Computed values

La6Al7(10-11) surface (No. 166), 14.9 Å thick film
functional: PBEsol
work function: 2.96 eV

TiW3 (R-3m)
functional: HSE06
theoretical band gap: 0.00 eV

Mg2Cd3S4Se (No. 160)
functional: HSE06
theoretical widest gap near the Fermi level: 2.119 eV
theoretical gap between filled and empty levels: 2.119 eV

MgZn2S3 (P63mc), Cl substituting for S (next to 3 Mg and 1 Zn), 16.7% Cl
functional: PBEsol+D3
theoretical gap between filled and empty levels: 0.000 eV

PbBiO2Cl (No. 11), Ge_Bi, substituted fraction x = 1/8
functional: HSE06
lattice constant a: 5.631 Å
lattice constant b: 5.548 Å
lattice constant c: 6.914 Å
mean distance from the doped site to its 4 nearest neighbours: 1.912 Å
change in volume per atom: -0.660 %

LaAg2Zn2, slab cut parallel to the (100) plane, ~8 Å thick, indexed on the ordered crystal's axes, outermost Ag replaced by Au
functional: PBEsol
density of states within about 0.2 eV of the Fermi level: 0.615 states/eV per atom

HfNb2TiO8 (Cmm2), Bi substituting for Ti, 1 in 4
functional: PBEsol+DMFT
remark: doubtful: the run may have ended in a false, metastable or unconverged electronic or spin state
largest lasting moment of a d shell in the paramagnet: 0.908 μB
largest instantaneous moment of a d shell: 1.491 μB

A15 Nb3Sn (Pm-3n)
functional: PBEsol
density of states within about 0.4 eV of the Fermi level: 1.181 states/eV per atom